First-principles data

Crystal & System & Functional & Remark & Result \\
\hline
hydroxylated rutile SnO2(110), with 4.7 terminal OH and 4.7 bridging OH per nm² & reaction OH* + NH3 → NH2* + H2O (surface group's replacement), 1.29 nm² cell & r2SCAN+rVV10 & not checked against measurements; sensitive to the slab's thickness & activation barrier (from the adsorbed state) 2.29 eV; transition-state energy (relative to the separated reactants) 1.71 eV; reverse barrier (from the adsorbed products) 1.92 eV \\
rutile (titanium(IV) oxide) & Ir substitutional on Ti, charge +1, spin 1, about D2h symmetry, nucleus: Ti with 6 O at 1.88 to 2.05 Å, 3.61 Å from the atom with the most spin, mean of 4 alike & r2SCAN on HSE06 geometries & not checked against measurements & quadrupole coupling eQVzz/h of ⁴⁷Ti -18.3 MHz \\